crystal & case & theory & remark & ΔE‡ relative to the adsorbed reactants [eV] & ETS relative to the separated reactants [eV] & E(TS) − E(adsorbed products) [eV] \\
\hline
(101) surface of α-cristobalite SiO2 with 4.9 Q³ silanols per nm² & reaction Si-O-H* + SiMe3(NMe2) → Si-O-SiMe3* + HNMe2 (next cycle's ligand exchange; following O-H* + SiCl4 → O-SiCl3* + HCl and then O-SiCl3* + H2O → O-SiCl2(OH)* + HCl and then O-SiCl2(OH)* + H2O → O-SiCl(OH)2* + HCl and then O-SiCl(OH)2* + H2O → O-Si(OH)3* + HCl; the grafted Si is bonded to one O of the surface), 1.63 nm² cell & RPBE//r2SCAN+rVV10 & r2SCAN+rVV10 missed its lab check on barriers; a barrierless path may exist & 0.90 & 0.88 & 1.24 \\